DFT results

Crystal, Case, Method, Remark, Result
CH3CH2CH2* → CH3CHCH2* + H* on Mo(110), -, harmonic transition-state theory on rev-vdW-DF2, this method missed its lab check on barriers, "log10 of the forward rate constant in s⁻¹ (200 °C) 11.5; log10 of the forward rate constant in s⁻¹ (300 °C) 11.8; log10 of the forward rate constant in s⁻¹ (400 °C) 12.0; log10 of the backward rate constant in s⁻¹ (300 °C, per site at unit coverages) 6.4"
the reaction CH3NH* → CH3N* + H* on Al-terminated γ-TiAl(110), -, harmonic transition-state theory on optB88-vdW//rev-vdW-DF2, the same calculation in rev-vdW-DF2 missed its lab check on barriers, "log10 of the forward rate constant in s⁻¹ (200 °C) 5.9; log10 of the forward rate constant in s⁻¹ (300 °C) 7.2; log10 of the forward rate constant in s⁻¹ (400 °C) 8.1; log10 of the backward rate constant in s⁻¹ (300 °C, per site at unit coverages) 0.2"
surface reaction CH3N(C)CH2CH2NCH_ads → CH3N(C)CH2CH2N_ads + CH_ads at the Al/Ni-terminated (110) surface of NiAl, -, harmonic transition-state theory on RPBE//rev-vdW-DF2, -, "log10 of the forward rate constant in s⁻¹ (200 °C) 2.5; log10 of the forward rate constant in s⁻¹ (300 °C) 4.4; log10 of the forward rate constant in s⁻¹ (400 °C) 5.7; log10 of the backward rate constant in s⁻¹ (300 °C, per site at unit coverages) 1.8"
the reaction NH2N* → NH2* + N* on Rh(111), -, harmonic transition-state theory on optB88-vdW//rev-vdW-DF2, the same calculation in rev-vdW-DF2 missed its lab check on barriers, "log10 of the forward rate constant in s⁻¹ (200 °C) 5.1; log10 of the forward rate constant in s⁻¹ (300 °C) 6.4; log10 of the forward rate constant in s⁻¹ (400 °C) 7.4; log10 of the backward rate constant in s⁻¹ (300 °C, per site at unit coverages) -2.3"
surface reaction Ti(CH3)(NH3)Cl3_ads → Ti(NH3)Cl3_ads + CH3_ads at the N/Ti-terminated (100) surface of TiN, -, harmonic transition-state theory on r²SCAN+rVV10//rev-vdW-DF2, the same calculation in rev-vdW-DF2 missed its lab check on barriers, "log10 of the forward rate constant in s⁻¹ (200 °C) -1.3; log10 of the forward rate constant in s⁻¹ (300 °C) 1.2; log10 of the forward rate constant in s⁻¹ (400 °C) 3.0; log10 of the backward rate constant in s⁻¹ (300 °C, per site at unit coverages) 6.5"
the reaction RuCp2* → Ru(cyclo[CCHCHCHCH])(Cp)* + H* on Ru(0001) precovered with 5.0 O per nm², 1.59 nm² cell, harmonic transition-state theory on optB88-vdW//rev-vdW-DF2, "the same calculation in rev-vdW-DF2 missed its lab check on clean surfaces' barriers; may be too fast, as any rise to the separated fragments isn't counted", log10 of the forward rate constant in s⁻¹ (200 °C) 9.2; log10 of the forward rate constant in s⁻¹ (300 °C) 9.8; log10 of the forward rate constant in s⁻¹ (400 °C) 10.2
the reaction ZnCl2* → ZnCl* + Cl* on Cu(111), -, harmonic transition-state theory on RPBE//rev-vdW-DF2, the saddle is mainly another motion than the bond's breaking, "log10 of the forward rate constant in s⁻¹ (200 °C) 13.0; log10 of the forward rate constant in s⁻¹ (300 °C) 13.1; log10 of the forward rate constant in s⁻¹ (400 °C) 13.1; log10 of the backward rate constant in s⁻¹ (300 °C, per site at unit coverages) 8.8; log10 of the reaction probability per collision from the gas (300 °C) -0.5"
"SiH2I(ads) → SiHI(ads) + H(ads) on NiSi(010) (Ni/Si termination, b < a < c)", -, harmonic transition-state theory on rev-vdW-DF2, "this method missed its lab check on barriers; the barrier may be too low, as DFT didn't follow the whole path", "log10 of the forward rate constant in s⁻¹ (200 °C) 9.8; log10 of the forward rate constant in s⁻¹ (300 °C) 10.3; log10 of the forward rate constant in s⁻¹ (400 °C) 10.7; log10 of the backward rate constant in s⁻¹ (300 °C, per site at unit coverages) 4.6"
Ta(NH)Br5* → TaBr5* + NH* on the N-terminated ε-TaN(10-11) surface, -, harmonic transition-state theory on r²SCAN+rVV10//rev-vdW-DF2, "the same calculation in rev-vdW-DF2 missed its lab check on barriers; only an estimate, as no saddle converged; a reactant or product has no intact minimum; further bonds break past the saddle", log10 of the forward rate constant in s⁻¹ (200 °C) 5.8; log10 of the forward rate constant in s⁻¹ (300 °C) 6.9; log10 of the forward rate constant in s⁻¹ (400 °C) 7.8
"surface reaction CH3NCH(ad) → CH3N(ad) + CH(ad) on Si-terminated TiSi2(021) (C49 phase, axis order a < c < b)", -, harmonic transition-state theory on rev-vdW-DF2, this method missed its lab check on barriers, "log10 of the forward rate constant in s⁻¹ (200 °C) 6.3; log10 of the forward rate constant in s⁻¹ (300 °C) 7.4; log10 of the forward rate constant in s⁻¹ (400 °C) 8.2; log10 of the backward rate constant in s⁻¹ (300 °C, per site at unit coverages) -2.3"
CH3N(C)CH2* → CH3N(C)CH* + H* on Co(0001), -, harmonic transition-state theory on optB88-vdW//rev-vdW-DF2, the same calculation in rev-vdW-DF2 missed its lab check on barriers, "log10 of the forward rate constant in s⁻¹ (200 °C) 8.4; log10 of the forward rate constant in s⁻¹ (300 °C) 9.3; log10 of the forward rate constant in s⁻¹ (400 °C) 9.9; log10 of the backward rate constant in s⁻¹ (300 °C, per site at unit coverages) 8.7"
*RuCl4 + *AlH2 → *AlH2Cl + *RuCl3 on Al-terminated RuAl(100), -, harmonic transition-state theory on rev-vdW-DF2, this method missed its lab check on barriers, "log10 of the forward rate constant in s⁻¹ (200 °C, per site at unit coverages) 5.0; log10 of the forward rate constant in s⁻¹ (300 °C, per site at unit coverages) 6.3; log10 of the forward rate constant in s⁻¹ (400 °C, per site at unit coverages) 7.3"
reaction Cu(dmap)* → Cu(CH3N(CH3)CH2CH(CH2)O)* + H* on Al-terminated θ-CuAl2(001), dmap: 1-dimethylamino-2-propoxide, harmonic transition-state theory on rev-vdW-DF2, this method missed its lab check on barriers, "log10 of the forward rate constant in s⁻¹ (200 °C) -2.2; log10 of the forward rate constant in s⁻¹ (300 °C) 0.4; log10 of the forward rate constant in s⁻¹ (400 °C) 2.3; log10 of the backward rate constant in s⁻¹ (300 °C, per site at unit coverages) 1.3"
reaction Ir(CH2CHCHCH2)(Cp)* → Ir(cyclo[CCHCHCHCH])(CH2CHCHCH2)* + H* on Ir(211), -, harmonic transition-state theory on rev-vdW-DF2, "this method missed its lab check on barriers; the barrier may be far too high, as the path may not begin at the reactant's lowest pose; DFT didn't follow the whole path", "log10 of the forward rate constant in s⁻¹ (200 °C) 4.1; log10 of the forward rate constant in s⁻¹ (300 °C) 5.7; log10 of the forward rate constant in s⁻¹ (400 °C) 6.8; log10 of the backward rate constant in s⁻¹ (300 °C, per site at unit coverages) -11.9; log10 of the reaction probability per collision from the gas (300 °C) 0.0"
reaction Co(Me-amd)2* + H* → Co(Me-amd)* + HMe-amd* on Si-terminated CoSi2(111), "HMe-amd: N,N'-dimethylacetamidine, Me-amd: N,N'-dimethylacetamidinate", harmonic transition-state theory on RPBE//rev-vdW-DF2, -, "log10 of the forward rate constant in s⁻¹ (200 °C, per site at unit coverages) 5.5; log10 of the forward rate constant in s⁻¹ (300 °C, per site at unit coverages) 6.9; log10 of the forward rate constant in s⁻¹ (400 °C, per site at unit coverages) 7.9; log10 of the backward rate constant in s⁻¹ (300 °C, per site at unit coverages) -4.7"
bond scission in SiIN(CH3)2* yielding SiN(CH3)2* + I* on Si-terminated TiSi(210) (axes chosen so that b < c < a), -, harmonic transition-state theory on RPBE//rev-vdW-DF2, -, "log10 of the forward rate constant in s⁻¹ (200 °C) 11.9; log10 of the forward rate constant in s⁻¹ (300 °C) 12.1; log10 of the forward rate constant in s⁻¹ (400 °C) 12.1; log10 of the backward rate constant in s⁻¹ (300 °C, per site at unit coverages) 12.6"